| compound | symmetry | theory | lowest optical phonon frequency at Γ (imaginary shown as negative) [cm^-1] |
|---|---|---|---|
| cubic RhLiCu₄ | F4̄3m, #216 | PET-MAD-S 1.6 (machine-learned potential) | 47.23 |